Calculated properties

compound, space group, theory, D(E_F) with spin-orbit interaction [per eV per atom]
TaNSe, R-3m, r2SCAN+rVV10, 0.05